First-principles data

Within PBE, ordered In₀.₈Al₀.₂P (R3m) is found to have a lattice constant a of 4.147 Å, a lattice constant c of 50.84 Å, a mass per unit volume of 4.218 g/cm3 and a ⟨d_NN⟩ of 2.513 Å. Within PBEsol, ordered Mg₀.₂₅Cd₀.₅Hg₀.₂₅Te (Pm) (-1.5% uniaxial strain along [010]) is found to have a lattice constant a of 6.530 Å, a unit cell dimension b of 4.529 Å, a lattice constant c of 9.180 Å, a mass per unit volume of 5.873 g/cm3, a ⟨d_NN⟩ of 2.796 Å and a minimum first-shell distance around Hg of 2.814 Å. Within PBE, PbCdHgSn2S5 (I4mm) is found to have a lattice constant a of 4.072 Å, a lattice constant c of 29.12 Å, a mass per unit volume of 6.314 g/cm3 and a ⟨d_NN⟩ of 2.729 Å. Cu₃S₂Se (P6̄m2) (-4.5% biaxial strain in the (0001) plane) was studied in PBEsol, where its lattice constant a equals 3.630 Å, its lattice constant c equals 17.02 Å, its mass per unit volume equals 5.707 g/cm3, its ⟨d_NN⟩ equals 2.188 Å, its minimum first-shell distance around Cu equals 2.096 Å and its maximum distance from Cu to its first-shell neighbors equals 2.310 Å. HgMnSTe (P4/mmm) (at 1.5 GPa) was studied in PBE, where its lattice constant a equals 4.012 Å, its lattice constant c equals 5.801 Å, its mass per unit volume equals 7.383 g/cm3 and its ⟨d_NN⟩ equals 2.837 Å. Within PBE, CsRbHfF₆ (P3m1) is found to have a lattice constant a of 6.387 Å, a lattice constant c of 5.071 Å, a mass per unit volume of 4.735 g/cm3, a ⟨d_NN⟩ of 2.257 Å, a minimum first-shell distance around F of 2.017 Å and a maximum distance from F to its first-shell neighbors of 2.022 Å. TaMoPt₂Se₈ (P6̄m2) was studied in r²SCAN+rVV10, where its lattice constant a equals 3.456 Å, its lattice constant c equals 25.04 Å, its mass per unit volume equals 8.325 g/cm3, its ⟨d_NN⟩ equals 2.552 Å, its minimum first-shell distance around Se equals 2.502 Å and its maximum distance from Se to its first-shell neighbors equals 2.594 Å. ordered Ge₀.₂₅Si₀.₇₅O₂ (Cmmm) (-1.5% biaxial strain in the (010) plane) was studied in PBE, where its lattice constant a equals 5.959 Å, its unit cell dimension b equals 6.128 Å, its lattice constant c equals 5.412 Å, its mass per unit volume equals 4.788 g/cm3, its ⟨d_NN⟩ equals 1.773 Å and its minimum first-shell distance around Ge equals 1.846 Å.